Computed values

Q: What does HSE06 give for Ga-site Re in IGZO (InGaZnO₄) (space group #10) (ordered cations, ground-state configuration in each charge state) (remark: not checked against measurements)?
A: The lowest principal value of the elastic dipole (positive if it expands the crystal) (charge +4, Fermi level at the valence band top) is 13.8 eV, the middle principal value of the elastic dipole (positive if it expands the crystal) (charge +4, Fermi level at the valence band top) is 21.0 eV and the highest principal value of the elastic dipole (positive if it expands the crystal) (charge +4, Fermi level at the valence band top) is 33.0 eV.

Q: What does HSE06 give for Pt on Hf's site in HfZrO4 (space group Pc) (an ordered alloy, in its lowest form at each charge) (remark: not checked against measurements)?
A: The lowest principal value of the elastic dipole (positive if it expands the crystal) (charge 0) is -3.5 eV, the middle principal value of the elastic dipole (positive if it expands the crystal) (charge 0) is 1.8 eV and the highest principal value of the elastic dipole (positive if it expands the crystal) (charge 0) is 9.1 eV.